First-principles data

La3N2Cl3 in Cmcm / r²SCAN+rVV10 / self-trapped hole (STH) binding energy 0.218 eV / position of the hole polaron level relative to the valence band edge 0.68 eV
cubic Laves phase YFe2(210) surface / r²SCAN+rVV10 / electron work function 3.23 eV
InTi3N2 in P63/mmc, (20-23) surface / r²SCAN / E_surf 1.71 J/m²
NiTi2O5 in Cmcm / r²SCAN+U / V/N 11.3 Å^3/atom